First-principles data

Task: estimate the revPBE result for cubic AuSn₂ [Fm3̄m, #225].
Answer: DOS near EF (about ±0.2 eV) 0.578 states/eV per atom

Experiment gives unstrained HfO2 (amorphous) a band gap of 5.7 eV (electron energy loss spectroscopy).
Task: estimate the GW (G0W0@PBE) result for tetragonal hafnium dioxide (-0.8% uniaxial strain along [100]).
Answer: computed Eg 6.13 eV

Experiment gives SrRuO3 (perovskite, Pnma) an ordered moment of 1.4 μB (for Ru, neutron diffraction).
Task: estimate the LDA result for cubic monostrontium ruthenate [Pm3̄m, #221] (remark: not the ground state; doubtful).
Answer: maximum site-projected spin moment 0.820 Bohr magnetons

Task: estimate the PBE+D3(BJ) result for hexagonal TaMoS₄ [P6̄m2, #187] (+1% biaxial strain in the (0001) plane).
Answer: ε⊥ (normal to the (0001) plane) -0.254 %

Task: estimate the PBEsol result for perovskite SrTaNO₂.
Answer: volume 12.8 Å3/atom

Task: estimate the MACE-MPA-0 (machine-learned potential) result for TiMoVN3 [Imm2] (at 6 GPa).
Answer: volume 9.2 Å3/atom

Q: What does HSE06@PBE give for tetragonal CdZrO₂Br₂ [P4mm, #99] (at 1 GPa)?
A: The computed direct gap Eg,dir is 2.938 eV.

Task: estimate the TASK result for GaInAsSb [Pmm2] (remark: doubtful: the gap is so narrow that the bands may be crossed or inverted).
Answer: computed direct gap Eg,dir 0.031 eV

Q: What does PBEsol give for hexagonal YNi₄B [P6/mmm, #191] (+2.4% biaxial strain in the (10-10) plane)?
A: The DOS near EF (about ±0.4 eV) is 0.617 states/eV per atom, the elastic strain energy is 13.15 meV/atom and the average in-plane stress (tensile positive) is 7.351 GPa.

Q: What does LDA give for monoclinic vanadous chloride [C2/m, #12]?
A: The volume is 18.4 Å3/atom.

Q: What does PBEsol give for La2V2O9 [C2/m]?
A: The mass density is 5.122 g/cm³, the average nearest-neighbor distance ⟨dNN⟩ is 1.911 Å, the unit-cell parameter a is 14.98 Å, the b lattice parameter is 3.710 Å, the c-axis length is 6.402 Å and the lattice angle β of the conventional cell is 107.4 degrees.

As measured, TiO2 (anatase, I41/amd) has a smallest direct gap of 3.5 eV.
Q: What does LAK give for TiO2-II [Pbcn]?
A: The computed direct gap Eg,dir is 3.284 eV.